crystal	space group	functional	absorption cross section per particle volume (C_abs/V) for a small sphere immersed in water, 400 to 700 nm [μm²/μm³]	absorption cross section per particle volume (C_abs/V) for a small sphere immersed in water, 700 to 1350 nm [μm²/μm³]
Y3Ru2Cu	P4/mmm	r2SCAN	21	6.2